DFT results

SiO2 on Si(001), Si atom (bonded to 4 O at 1.61 to 1.63 Å; 3.0 Å from the defect's centre; 5.3 Å into the amorphous SiO2 from the interface) at a Si dangling bond (backed by three O) (charge 0; spin moment 1 μB; 3.1 Å into the amorphous SiO2 from the interface) in a stack by HSE06 ΔSCF (remark: atoms' shifts narrowly missed their lab check; one small model of the interface; the mean of any spin-split line; the frozen core made Si's shifts 12% too large in test molecules) → ΔBE (Si 2p, same atom, with defect minus without) -0.04 eV